Within PBEsol ΔSCF on r²SCAN+rVV10 geometries, an O atom (in C13H17O4Zr; bonded to C and O; accepting an H bond from O; one of 2 alike) of the adsorbed product of the step O-Zr(MeCp)2(OMe)* + O3 → O-Zr(MeCp)(OMe)(MeCpO3)* (earlier: Zr(MeCp)2Me(OMe) binds at O-H and loses Me as CH4) on α-cristobalite SiO$_2$ (101) with silanol number α$_{OH}$ = 4.9 nm⁻² (single silanols) (adsorbate coverage of 0.61 per nm²) (remark: its lab check passed, but had no case like this; the product may have lower forms; less sure, as electrons probably drifted into a level that the hole pulls down) is found to have an O 1s core-level binding energy (CLBE, from the surface's pre-adsorption vacuum level, aligned to one measured peak) of 539.35 eV and an O 1s relative binding energy (substrate line set to zero) of 1.41 eV.

A Ga atom (bonded to 4 O; 3.75 Å from the defect) at interstitial H (charge +1; as a hydroxyl; nearest metals Ga at 2.4 Å, Zn at 2.5 Å, In at 2.6 Å, In at 2.8 Å and Zn at 3.4 Å) in amorphous In-Ga-Zn oxide (In:Ga:Zn = 1:4:1) was studied in r2SCAN meta-GGA (remark: such values missed their lab check; a learned potential made the glass; the sign means little, as η is near 1), where its ⁷¹Ga quadrupole coupling constant (C_Q) equals -16.9 MHz and its EFG asymmetry parameter η equals 0.91.

Within HSE06 hybrid DFT, N on O's site in amorphous Ga-Zn oxide (Ga:Zn = 5:1) (mean over 11 sites with 3 Ga around the replaced O) (remark: a learned potential made the glass; not checked against measurements, and a related check on crystals missed; a single hole may be bound too weakly) is found to have a U_eff of 0.04 eV.

Within r2SCAN meta-GGA, Ge substituted at the Mo position in non-crystalline MoN (unweighted average over sites) (remark: a learned potential made the glass) is found to have a Bader charge of Ge of 1.17 e, a V$_B$(Ge) of 11.2 Å³, an atomic magnetic moment of Ge of 0 μB and a nearest-neighbor distance of Ge of 1.91 Å.

Within HSE06 on r²SCAN geometries, an O atom (bonded to 2 In and 1 Ga; 2.79 Å from the defect) at an O vacancy with one H 2.6 Å away (charge -1; as H on metal; the missing O was bonded to 3 In; the metals nearest to the vacant site are In at 1.5 Å, In at 2.0 Å, In at 2.3 Å, Ga at 3.1 Å and Zn at 3.2 Å) in amorphous In-Ga-Zn oxide (In:Ga:Zn = 2:3:1) (remark: such values missed their lab check; a learned potential made the glass; metals trap two of the electrons, and in HSE06 such forms are almost never as stable as charge +1) is found to have a ¹⁷O C_Q of 4.63 MHz.

Within rev-vdW-DF2, MoBr$_4$ on Si-terminated Mo$_3$Si(110) with 14.8 H atoms per nm² preadsorbed (cell cross-section 1.35 nm^2) (remark: this method missed its lab check on clean surfaces; the layer rearranges into a higher form than its reference, and a lower one may exist; an adsorbed state may be short-lived) is found to have an E$_{ad}$ (negative = bound) of -3.07 eV.

A pair made of the fluorine interstitial and the fluorine interstitial in diamond-cubic germanium (at the measured lattice, charge 0, C2h symmetry, local vibrational mode: the 3rd highest of 4, shared by the defect's F and F) was studied in DFT (PBEsol) (remark: the cell may be too small), where its harmonic vibrational frequency (64-site supercell, single k-point) equals 332 1/cm.

a free-standing (111) slab of monoclinic (P21/c) ZrO$_2$ with 6 cation layers (Sr-doped in the first subsurface cation layer, 1 Sr on Zr sites and 1 oxygen vacancy per 49 Å², unpassivated) was studied in one-shot HSE06 on r²SCAN+rVV10 orbitals and geometries (remark: the same calculation in r2SCAN+rVV10 missed its lab check; includes a lasting rearrangement of the host), where its segregation energy relative to the film centre, negative if favourable equals -1.301 eV per Sr.

Within DFT-LDA, perovskite SrHfO$_3$ with 1 substitutional Zn_Hf and 1 V_O in 8 formula units (stress-free P1 cell, most stable ordering found, pseudocubic frame with a ≤ b ≤ c) (remark: the same calculation in PBEsol on the r2SCAN+rVV10 structure missed its lab check) is found to have a clamped-ion permittivity ε$_∞$,a of 4.39, an ε$_∞$ along b of 4.42 and a high-frequency dielectric constant along c of 4.43.

Within ωB97X-D3(BJ), the transition state of the gas-phase protolysis Ta((CH3)3CN)(N(CH3)2)3 + (CH3)3CNH2 → Ta((CH3)3CNH)((CH3)3CN)(N(CH3)2)2 + HN(CH3)2 (via the spin-singlet route) is found to have a bond-breaking Ta···N distance of 2.26 Å, a Mayer bond order of the scissile tantalum–nitrogen bond of 0.59, a bond-breaking H···N distance of 1.28 Å, a Mayer bond order of the scissile hydrogen–nitrogen bond of 0.45, a forming Ta–N bond length of 2.27 Å and a Mayer bond order (MBO) of the Ta–N bond being formed of 0.64.

Within r²SCAN+rVV10 + harmonic transition-state theory on rescaled rev-vdW-DF2 geometries and vibrations, O out-diffusion at the Ni/Si-terminated NiSi(010) surface (axis setting b < a < c, 1.7 O atoms nm⁻², from the most stable site in the 2.15–4.3 Å depth window to that in the 0–2.15 Å window) (remark: not checked against measurements; metastable, as a structure with a displaced host atom lies lower; rough, as the saddle is mainly a motion of other atoms; the saddle leads to a state with a displaced host atom) is found to have a log10 k (k in s⁻¹) at 200 °C of 10.4, a log10 k (k in s⁻¹) at 300 °C of 10.8 and a log10 k (k in s⁻¹) at 400 °C of 11.1.

Within PBEsol ΔSCF on r²SCAN geometries, an O atom (bonded to 1 Al at 1.84 Å and 3 W at 2.10 to 2.21 Å; 3.3 Å from the defect's centre; 1.3 Å outside the electrode's outer plane) at an O vacancy (1.4 Å outside the electrode's outer plane) in a stack of W(110)/a-Al$_2$O$_3$/W(110) stack with 6.2 extra O atoms per nm² (remark: atoms' shifts narrowly missed their lab check; one small model of the interface; the stack has a lower, rebuilt form) is found to have a ΔE$_B$(O 1s) relative to the same atom in the defect-free system of 0.07 eV, an initial-state term of ΔE$_B$(O 1s) relative to the same atom in the defect-free model of 0.05 eV and a final-state term of ΔE$_B$(O 1s) relative to the same atom in the defect-free model of 0.02 eV.